Ti8Co3Ag (P4/mmm); MS-PBEl (remark: doubtful: it includes the strain energy of another functional's geometry); formation energy from the elements: -0.28 eV atom⁻¹